compound & system & method & smallest interatomic distance between non-bonded adsorbate C and surface Cl atoms [Å] \\
\hline
aniline adsorbed on Ge(111), with one Cl on each top Ge atom & adsorbed as the whole molecule, 0.80 per square nanometre & r2SCAN+rVV10 & 3.26 \\